First-principles data

orthorhombic intermetallic PtAg8Au2 (space group Immm) / DFT (r2SCAN) / computed E_gap: 0.0 eV